DFT results

Lu3InS6 (R-3); MACE-MPA-0 (machine-learned potential); highest Gamma-point phonon wavenumber of the calculated cell: 327.5 cm-1
ordered Sn0.5Si0.5N (Ima2); DFT (r2SCAN); highest Gamma-point phonon wavenumber of the calculated cell: 916.7 cm-1
Mg2La4IrRh5Ga8 (Fmm2); PET-OMAD-S (machine-learned potential) (remark: doubtful: it relaxed to a cell whose proportions differ from the given one's by over 8%); highest Gamma-point phonon wavenumber of the calculated cell: 286.7 cm-1; alloy formation enthalpy from the P-4m2 parent compounds MgLa2Ir3Ga4 and MgLa2Rh3Ga4: -2.965 meV per atom
CaMgTeSO8 (P3m1); MACE-MPA-0+D3(BJ) (machine-learned potential); highest Gamma-point phonon wavenumber of the calculated cell: 1109 cm-1
Hf4Zr4Ir4CoNi3 (P-43m); SevenNet-l3i5 (machine-learned potential); highest Gamma-point phonon wavenumber of the calculated cell: 184.4 cm-1; alloy formation enthalpy from the F-43m parent compounds HfZrIrCo and HfZrIrNi: -4.356 meV per atom
ordered NaBr0.5Cl0.5 (P4/mmm); DFT (PBEsol); highest Gamma-point phonon wavenumber of the calculated cell: 180.9 cm-1; alloy formation enthalpy from the Fm-3m parent compounds NaCl and NaBr: 11.66 meV per atom
Nb16CuPt (Cmmm); GFN1-xTB (tight binding); highest Gamma-point phonon wavenumber of the calculated cell: 166.0 cm-1; alloy formation enthalpy from the Fmmm parent compounds Nb8Pt and Nb8Cu: -0.741 meV per atom
La2Zn3Ag5 (C2); PET-OMat-S (machine-learned potential); highest Gamma-point phonon wavenumber of the calculated cell: 185.6 cm-1
K4AgAu3C8 (Fmmm); SevenNet-0 (machine-learned potential); highest Gamma-point phonon wavenumber of the calculated cell: 2008 cm-1; alloy formation enthalpy from the P42/mmc parent compounds KAgC2 and KAuC2: -1.157 meV per atom
Zn3CdHg2O6 (Cm); DFT (PBEsol); highest Gamma-point phonon wavenumber of the calculated cell: 655.8 cm-1; alloy formation enthalpy from the R-3m parent compounds Cd2HgO3 and Zn2HgO3: 18.87 meV per atom
La4Ni3PtSn2 (Cm); MACE-MPA-0 (machine-learned potential); highest Gamma-point phonon wavenumber of the calculated cell: 142.9 cm-1; alloy formation enthalpy from the Cmmm parent compounds La2Ni2Sn and La2Pt2Sn: -7.529 meV per atom
Ta3CuAu2Zn6 (Cmmm); SevenNet-0 (machine-learned potential); highest Gamma-point phonon wavenumber of the calculated cell: 210.2 cm-1; alloy formation enthalpy from the P4/mmm parent compounds TaCuZn2 and TaAuZn2: -10.91 meV per atom
ZnCd5SnO8 (Immm); DFT (PBEsol); highest Gamma-point phonon wavenumber of the calculated cell: 530.4 cm-1
Ba2SrZr2PbO9 (P-3m1); MACE-MPA-0 (machine-learned potential); highest Gamma-point phonon wavenumber of the calculated cell: 743.4 cm-1
Ba2Ni3PdP8 (P-4m2); hybrid DFT (HSE06); highest Gamma-point phonon wavenumber of the calculated cell: 474.2 cm-1
ordered BiSeI0.5Cl0.5 (Pmn21); MACE-MPA-0 (machine-learned potential); highest Gamma-point phonon wavenumber of the calculated cell: 188.4 cm-1